DFT results

| Formula | Space group | System | Method | Remark | Result | experiment |
|---|---|---|---|---|---|---|
| BaSi (barium monosilicide) | Cmcm | (001) facet, d_slab = 6.1 Å | DFT (PBE) | - | D(E) averaged from about 0.2 eV below to about 0.2 eV above EF 1.089 states/eV per atom | - |
| 1T-titanium(IV) selenide | P-3m1 | - | optB88-vdW | - | D(E) averaged from about 0.2 eV below to about 0.2 eV above EF 0.287 states/eV per atom; average band velocity magnitude at EF 3.953 10⁵ m/s | - |
| SnSi2Ge3 | P3m1 | - | DFT (PBEsol) | doubtful | D(E) averaged from about 0.2 eV below to about 0.2 eV above EF 0.052 states/eV per atom | - |
| Co2Cu(001) surface | C2/m | d_slab = 11.3 Å | DFT (PBE) | - | D(E) averaged from about 0.2 eV below to about 0.2 eV above EF 0.977 states/eV per atom; spin polarization near the Fermi level -67.24 %; largest local magnetic moment (spin contribution) 1.799 Bohr magnetons | - |
| β-brass (CuZn) | - | (110) facet, d_slab = 4.2 Å | DFT-LDA | - | D(E) averaged from about 0.2 eV below to about 0.2 eV above EF 0.498 states/eV per atom | - |
| TiWGe2Si2(110) surface | F222 | d_slab = 6.2 Å | DFT (PBEsol) | - | D(E) averaged from about 0.2 eV below to about 0.2 eV above EF 0.577 states/eV per atom | - |
| Au (gold) | - | (111)-oriented slab, film thickness ~7 Å | DFT (PBE) | - | D(E) averaged from about 0.2 eV below to about 0.2 eV above EF 0.327 states/eV per atom | - |
| MoMn | Cmmm | (010) surface, 4.2 Å film | WC | - | D(E) averaged from about 0.2 eV below to about 0.2 eV above EF 1.411 states/eV per atom; spin polarization near the Fermi level 3.83 %; largest local magnetic moment (spin contribution) 1.528 Bohr magnetons | - |
| ordered W0.5Mo0.5 | - | (001)-oriented slab, film thickness ~9 Å, {110}-oriented with respect to the parent cubic axes, Nb in place of the outermost Mo | r2SCAN meta-GGA | - | D(E) averaged from about 0.2 eV below to about 0.2 eV above EF 0.664 states/eV per atom | - |
| C49 titanium disilicide(001) surface | Cmcm | d_slab = 7.2 Å | DFT (PBE) | - | D(E) averaged from about 0.2 eV below to about 0.2 eV above EF 0.459 states/eV per atom | - |
| Au3CuSn4 | C2/m | - | PBEsol+D3(BJ) | - | D(E) averaged from about 0.2 eV below to about 0.2 eV above EF 0.324 states/eV per atom | - |
| Ti2CuAl | Pmmm | - | rev-vdW-DF2 | - | D(E) averaged from about 0.2 eV below to about 0.2 eV above EF 0.972 states/eV per atom; average band velocity magnitude at EF 3.136 10⁵ m/s | - |
| VW(010) surface | Cmmm | d_slab = 4.4 Å | DFT (PBE) | - | D(E) averaged from about 0.2 eV below to about 0.2 eV above EF 1.395 states/eV per atom | - |
| CoAgAl2 | P4/mmm | (110) surface, 8.1 Å film | DFT (PBEsol) | - | D(E) averaged from about 0.2 eV below to about 0.2 eV above EF 0.494 states/eV per atom; largest local magnetic moment (spin contribution) 0.069 Bohr magnetons | - |
| Ti | - | (11-20) film, about 7 Å thick, with Al for the outermost Ti | optB86b-vdW | - | D(E) averaged from about 0.2 eV below to about 0.2 eV above EF 0.919 states/eV per atom | - |
| CoNiO4 | P2/m | free-standing 2D crystal, thickness of 3 layers | DFT (PBEsol) | - | D(E) averaged from about 0.2 eV below to about 0.2 eV above EF 0.494 states/eV per atom; spin polarization near the Fermi level -75.43 %; largest local magnetic moment (spin contribution) 0.737 Bohr magnetons | - |
| FePd (iron palladium) | P-6m2 | - | DFT (PBE) | - | D(E) averaged from about 0.2 eV below to about 0.2 eV above EF 0.985 states/eV per atom; average band velocity magnitude at EF 3.222 10⁵ m/s; spin polarization near the Fermi level -71.40 %; largest local magnetic moment (spin contribution) 2.914 Bohr magnetons | FePd (CuAuI type, P4/mmm): ordered moment = 2.85 μB (for Fe) |
| VWSi4 | Cmmm | - | r2SCAN+rVV10 | - | D(E) averaged from about 0.2 eV below to about 0.2 eV above EF 0.302 states/eV per atom | - |
| MnNi3 | - | (111)-oriented slab, film thickness ~8 Å | DFT (PBEsol) | - | D(E) averaged from about 0.2 eV below to about 0.2 eV above EF 1.161 states/eV per atom; spin polarization near the Fermi level -19.35 %; largest local magnetic moment (spin contribution) 3.420 Bohr magnetons | - |
| CoNiSi2(001) surface | P2_1 | d_slab = 4.5 Å | DFT (PBE) | - | D(E) averaged from about 0.2 eV below to about 0.2 eV above EF 0.564 states/eV per atom | - |
| TiTaNbC3 | I4mm | - | DFT-LDA | - | D(E) averaged from about 0.2 eV below to about 0.2 eV above EF 0.336 states/eV per atom | - |
| In (indium metal) | Im-3m | (001) facet, d_slab = 5.6 Å | DFT (PBEsol) | - | D(E) averaged from about 0.2 eV below to about 0.2 eV above EF 0.599 states/eV per atom | - |
| Co3Ga(0001) surface | P6_3/mmc | d_slab = 8.1 Å | WC | - | D(E) averaged from about 0.2 eV below to about 0.2 eV above EF 1.232 states/eV per atom; spin polarization near the Fermi level -72.31 %; largest local magnetic moment (spin contribution) 1.566 Bohr magnetons | - |
| V2CB | P4/mmm | - | DFT (PBE) | - | D(E) averaged from about 0.2 eV below to about 0.2 eV above EF 0.465 states/eV per atom; average band velocity magnitude at EF 3.675 10⁵ m/s | - |